Calculated properties

Within r²SCAN+rVV10, monoclinic C4H16Fe3N4Se4 (space group C2/c) is found to have an electron effective mass along a direction 2° from [001] of 5.9 m_0, a conduction-band effective mass along b of 25 m_0 and an electron effective mass at 2° from the normal to the bc plane of 36 m_0. trigonal O8PbRe2 (space group P31m) was studied in r²SCAN, where its effective mass of electrons in the (001) plane equals 12 m_0 and its c-axis electron effective mass equals 4.8 m_0. Within r²SCAN+rVV10, tetragonal AlKTe2 (space group I4/mcm) is found to have an effective mass of electrons of 0.36 m_0. orthorhombic PSc4Te3 (space group Cmmm) was studied in r²SCAN, where its average volume of scandium atoms by Bader partitioning equals 12.1 Å3, its average volume of phosphorus atoms by Bader partitioning equals 30.1 Å3 and its average volume of tellurium atoms by Bader partitioning equals 37.4 Å3.